Calculated properties

| Formula | System | Theory | max. bond angle Cl-Sc-N [deg] |
|---|---|---|---|
| gaseous ScCl3(NHMe2)⁻ | doublet, anion of: trichloro(dimethylamine)scandium | ωB97X-D3(BJ) | 136 |